With DFT (r2SCAN), we obtain for D022 Ga$_{3}$Nb (uniaxial [001] strain of +1.6%, laterally clamped) a tension-positive uniaxial stress of 4.163 GPa.